Calculated properties

crystal & space group & theory & result \\
\hline
V3AuC & Pm-3m & r2SCAN & volume 12.9 Å³/atom \\
Ca$_{5}$As$_{4}$ & Cmce & r2SCAN+rVV10 & hole mass (along c) 0.40 m_e; hole mass (along b) 0.61 m_e; hole mass (along a) 2.8 m_e \\
Sr$_{3}$Ni$_{2}$Ga$_{3}$ & C2/m & r2SCAN & plasma frequency 3.83 eV; rms Fermi velocity 5.42 ×10⁵ m/s; resistivity times mean free path 18.8 ×10⁻¹⁶ Ω m²; lowest plasma frequency 2.80 eV; highest plasma frequency 4.49 eV; resistivity times mean free path along best axis 14.3 ×10⁻¹⁶ Ω m² \\
La$_{10}$Ga$_{3}$Sb$_{3}$ & P$\bar{6}$2m & r2SCAN & states at Fermi level with spin-orbit coupling 0.87 per eV per atom \\
K$_{2}$P$_{2}$O$_{5}$F$_{2}$ & C2/c & r2SCAN & elastic constant (C11) 44.7 GPa; elastic constant (C12) 11.8 GPa; elastic constant (C13) 10.5 GPa; elastic constant (C22) 33.8 GPa; elastic constant (C23) 14.1 GPa; elastic constant (C33) 54.6 GPa \\
CeGdH$_{2}$Cl$_{4}$ & P$\bar{6}$m2 & r2SCAN+rVV10 & electron density of states mass 15 m_e; effective density of conduction states at 300 K 1.5e+21 per cm³; distance to the next conduction band of its spin 0.00 eV; hole density of states mass 18 m_e; effective density of valence states at 300 K 1.9e+21 per cm³; distance to the next valence band of its spin 0.00 eV \\
Sr$_{2}$GeSi & Amm2 & r2SCAN & elastic constant (C11) 89.3 GPa; elastic constant (C12) 25.6 GPa; elastic constant (C13) 20.1 GPa; elastic constant (C22) 90.1 GPa; elastic constant (C23) 26.9 GPa; elastic constant (C33) 77.0 GPa \\
Na2Pu2O7 & C2/m & r2SCAN+U & net moment 0.00 μB/atom \\
MgPd$_{2}$In & Cmcm & r2SCAN & states at the Fermi level per eV per atom of its element (Pd 4d) 0.23; states at the Fermi level per eV per atom of its element (In 5s) 0.086; states at the Fermi level per eV per atom of its element (In 5p) 0.51 \\
Fr$_{2}$CeAgCl$_{6}$ & Fm$\bar{3}$m & r2SCAN+U & site moments (Ce) 0.99 μB \\
Sc$_{7}$As$_{3}$ & P6$_{3}$mc & r2SCAN & states at the Fermi level 0.47 per eV per atom \\
Rh$_{2}$Ir$_{2}$Pt & P$\bar{3}$m1 & r2SCAN & resistivity times mean free path along worst axis 5.27 ×10⁻¹⁶ Ω m² \\
Y$_{2}$CoIrZn & Imm2 & r2SCAN & net moment 0.00 μB/atom \\
La$_{2}$Pd$_{9}$Ga & Cmmm & r2SCAN & mean Bader basin volume (La) 21.0 Å³; mean Bader basin volume (Pd) 18.2 Å³; mean Bader basin volume (Ga) 14.4 Å³ \\
Ba$_{2}$Au$_{4}$Zn$_{3}$Bi & P$\bar{4}$m2 & r2SCAN & mean Bader basin volume (Ba) 26.2 Å³; mean Bader basin volume (Au) 27.8 Å³; mean Bader basin volume (Zn) 16.5 Å³; mean Bader basin volume (Bi) 28.5 Å³ \\
Hf$_{2}$AuC & Cmcm & r2SCAN & colour CIELAB (L*) 74; colour CIELAB (a*) -3; colour CIELAB (b*) 4; colour CIELAB (C*) 5 \\
CaYPuO6 & P-31c & r2SCAN+U & nearest neighbours (Pu–O) 2.00 Å; nearest neighbours (Y–O) 2.26 Å; nearest neighbours (Ca–O) 2.42 Å \\
Ba$_{3}$Se$_{4}$I$_{2}$ & C2/c & r2SCAN+rVV10 & electron density of states mass 3.5 m_e; effective density of conduction states at 300 K 1.6e+20 per cm³; distance to the next conduction band 0.12 eV; hole mass 1.2 m_e; hole density of states mass 1.5 m_e; effective density of valence states at 300 K 4.5e+19 per cm³ \\
niobium oxyphosphate & Pnma & r2SCAN & hole mass (along b) 1.3 m_e; hole mass (along c) 3.6 m_e; hole mass (along a) 5.5 m_e \\
Ge$_{3}$Si$_{2}$O(PO$_{4}$)$_{6}$ & P$\bar{3}$1c & r2SCAN & electron density of states mass 0.66 m_e; effective density of conduction states at 300 K 1.4e+19 per cm³; distance to the next conduction band 0.35 eV; hole mass 6.3 m_e; hole density of states mass 9.6 m_e; effective density of valence states at 300 K 7.4e+20 per cm³ \\
KRhPaS$_{3}$ & Cmcm & r2SCAN & electrons per atom (filled shells, K 3p) 6.0; band centre from the Fermi level (filled shells, K 3p) -14.35 eV; electrons per atom (filled shells, Rh 4d) 8.1; band centre from the Fermi level (filled shells, Rh 4d) -2.48 eV; electrons per atom (filled shells, Pa 6d) 2.9; electrons per atom (filled shells, Pa 5f) 1.7 \\
Cs$_{3}$Bi$_{5}$Cu$_{2}$S$_{10}$ & Pnnm & r2SCAN+rVV10 & mean Bader basin volume (Cs) 37.3 Å³; mean Bader basin volume (Bi) 22.3 Å³; mean Bader basin volume (Cu) 14.5 Å³; mean Bader basin volume (S) 29.4 Å³ \\
Ca2InMoO6 & P21/c & r2SCAN+U & energy above hull 20 meV/atom; density 5.20 g/cm³ \\
LaRhPdSnAs & P4/nmm & r2SCAN & absorption of a small sphere in water (400 to 700 nm) 21 μm²/μm³; absorption of a small sphere in water (700 to 1350 nm) 7.8 μm²/μm³ \\